DFT results

* WMoN (space group R3m): PBEsol basal-plane ρλ 9.370 10⁻¹⁶ Ω m², ρλ product along [001] 12.83 10⁻¹⁶ Ω m²
* HfSiC<sub>2</sub> (space group P-4m2), -2% (001) biaxial strain: PBE strain energy 10.00 meV/atom, direction-averaged in-plane stress σ<sub>ip</sub> (positive for tension) -5.786 GPa
* AlBN<sub>2</sub> (space group P-4m2), [001]–[100] shear strain: +4.5%: PBEsol bulk modulus 266 GPa
* TiAl3 (space group P4/mmm): MACE-MPA-0 (machine-learned potential) volume per atom 16.3 A^3/atom
* c-BP: PBEsol effective mass of electrons 0.31 m₀ [experimental value: electron mass = 0.67 m_e (zincblende, 300 K)]
* TaW<sub>2</sub>Cu (space group F-43m): PET-OMAD-S (machine-learned potential) formation enthalpy 0.24 eV per atom
* TiWAl<sub>6</sub> (space group P4/mmm): SevenNet-l3i5 (machine-learned potential) lowest optical phonon frequency at Γ (imaginary shown as negative) 104.3 1/cm
* TiAg<sub>2</sub>Al (space group P4mm), keeping the TiCu<sub>2</sub>Al lattice: PBEsol mean nearest-neighbor separation 2.563 Å, mean distance between the Ag site and its first-shell neighbors 2.700 Å
* NiOsAl<sub>2</sub> (space group P4/mmm): PBEsol aggregate shear-wave velocity V<sub>S</sub> 3.488 km s⁻¹, Debye temperature from elastic constants 495.3 K
* ZnCS<sub>3</sub> (space group R-3c): PBEsol bulk modulus 66 GPa
* HgS (space group P6<sub>3</sub>/mmc): PBEsol calculated density 9.222 g/cm³, mean nearest-neighbor separation 2.758 Å, cell parameter a 3.831 Å, lattice constant c 6.592 Å, min. NN distance for Hg 2.758 Å [experimental value: HgS (trigonal, red, P3121): density = 8.1 g/cm³ (293 K)]
* ordered LaSb<sub>0.25</sub>P<sub>0.75</sub> (space group Pm-3m): PBE formation enthalpy -1.44 eV per atom
* SrAlGeH (space group P3m1): PBEsol Voigt–Reuss–Hill shear modulus 42.28 GPa, Young's modulus E in the Hill approximation 100.0 GPa, C<sub>11</sub> 144.6 GPa, C<sub>12</sub> 38.26 GPa, C<sub>13</sub> 23.00 GPa, C<sub>33</sub> 60.91 GPa
* GaN, -1% [0001] uniaxial strain: GFN1-xTB (tight binding) strain energy 0.750 meV/atom, uniaxial stress (tension positive) -1.845 GPa
* VWSi<sub>4</sub> (space group Cmmm): PBEsol D(E) averaged from about 0.2 eV below to about 0.2 eV above E<sub>F</sub> 0.323 states/eV per atom, Voigt–Reuss–Hill shear modulus 169.1 GPa, Young's modulus E in the Hill approximation 399.4 GPa, Drude ħω_p (rms average over x, y and z) 3.772 eV, direction-averaged ρλ 16.91 10⁻¹⁶ Ω m², Hill-averaged Poisson ratio 0.181
* clausthalite (PbSe), -1.5% (111) biaxial strain: PBEsol cell parameter a 6.068 Å, calculated density 8.514 g/cm³, mean nearest-neighbor separation 3.034 Å, shortest bond length from Pb to its first coordination sphere 3.034 Å, maximum first-shell Pb–neighbour separation r<sub>max</sub> 3.034 Å, strain component in the direction normal to (111) 1.669 % [experimental value: unstrained PbSe (NaCl type, Fm-3m): a = 6.117 Å (300 K); unstrained PbSe (rock salt, Fm-3m): density = 8.26 g/cm³]